DFT results

Crystal & Space group & Case & Method & ΔH$_{f}$ [eV per atom] & expt. \\
\hline
La$_{2}$BN$_{3}$ & Pmmn & - & DFT-r2SCAN & -1.48 & - \\
Ca$_{2}$GaNbN$_{4}$ & I$\bar{4}$ & - & DFT-r2SCAN & -1.10 & - \\
ScNbO$_{3}$ & Cmc2$_{1}$ & - & DFT-r2SCAN & -3.24 & - \\
Th2VMn3 & P63/mmc & - & r²SCAN+rVV10 & -0.03 & - \\
ordered Sc$_{0.4}$Ga$_{0.6}$N & P6$_{3}$/mmc & - & DFT-r2SCAN & -0.98 & - \\
AgInS$_{2}$ & Cm & - & DFT-r2SCAN & -0.53 & - \\
Cr$_{5}$C$_{2}$Se & R$\bar{3}$m & - & DFT-r2SCAN & 0.04 & - \\
Al$_{3}$TiO$_{6}$ & P2/c & - & DFT-r2SCAN & -3.23 & - \\
Zr$_{3}$Be$_{4}$Si$_{2}$ & P$\bar{6}$2m & - & DFT-r2SCAN & -0.61 & - \\
Ta3Ni2Ga & C2/m & - & DFT-r2SCAN & -0.20 & - \\
Zr$_{3}$O$_{2}$ & R3m & - & DFT-r2SCAN & -2.32 & - \\
HfGe$_{2}$N$_{4}$ & P6$_{3}$/mmc & - & DFT-r2SCAN & -0.58 & - \\
Hf$_{3}$TiN$_{5}$ & C2/m & - & DFT-r2SCAN & -1.87 & - \\
Sr2BeIrO6 & Fm-3m & - & DFT-r2SCAN & -2.13 & - \\
Ta$_{3}$C & C2/m & spin-unpolarized & DFT-r2SCAN & -0.43 & - \\
cubic SrCl$_{2}$ & - & - & DFT-r2SCAN & -2.85 & formation enthalpy -828.4 kJ/mol (298 K) \\
Ti$_{2}$GeWN$_{6}$ & P2$_{1}$/c & - & DFT-r2SCAN & -0.85 & - \\
NaVWI$_{6}$ & P4$_{2}$/m & - & DFT-HSE06 & -0.67 & - \\
CaFeScO$_{4}$ & P2$_{1}$/c & - & r²SCAN+U & -2.97 & - \\
LaHfSbO$_{5}$ & P2$_{1}$/c & - & r²SCAN+rVV10 & -3.03 & - \\
Ta2Ir5Si & Cmc21 & - & DFT-r2SCAN & -0.59 & - \\
NbVO$_{4}$F$_{2}$ & P1 & - & r²SCAN+rVV10 & -2.88 & - \\
HoPdAs & Pnma & - & DFT-r2SCAN & -1.32 & - \\
La$_{4}$FeCo$_{2}$NiSi$_{4}$ & P$\bar{4}$2m & - & DFT-r2SCAN & -0.63 & - \\